Calculated properties

PBEsol gives Ru2CoNi2Al5 (110) (P4/mmm) (4.2-Å-thick slab) a surface energy of 2.31 J/m².
PBEsol predicts that Ti6GaC (11-20) (R-3) (7.7-Å-thick slab) has a surface energy of 2.17 J/m².
HSE06 predicts that BiGaO3 (11-20) (R-3) (7.8-Å-thick slab) has a surface energy of 0.54 J/m².
r2SCAN predicts that the (100) surface of Ir5Pt (Cmmm) (3.8 Å film) has a surface energy of 2.89 J/m².
PET-OMat-S (machine-learned potential) predicts that Zr3Pt3ZnAl2 (010) (Amm2) (6.1-Å-thick slab) has a surface energy of 1.86 J/m².
PBEsol gives orthorhombic perovskite ZnGeO3 (001) (10.0-Å-thick slab) a surface energy of 1.30 J/m².
HSE06 predicts that CsRbSb2S4 (100) (C2) (7.9-Å-thick slab) has a surface energy of 0.13 J/m².
r2SCAN predicts that Co2PtNi8 (100) (C2/m) (12.3-Å-thick slab) has a surface energy of 2.75 J/m².
PET-OMat-S (machine-learned potential) predicts that TiNi4Cu3 (100) (I4/mmm) (9.1-Å-thick slab) has a surface energy of 2.05 J/m².
PBEsol predicts that MoRh2 (001) (Pnma) (8.2-Å-thick slab) has a surface energy of 3.20 J/m².
PBEsol predicts that CaHOAt (010) (C2/m) (8.3-Å-thick slab) has a surface energy of 0.32 J/m².
LDA predicts that CoMnS3 (010) (P21/m) (6.5-Å-thick slab) (remark: doubtful: it includes the strain energy of another functional's geometry) has a surface energy of 0.99 J/m².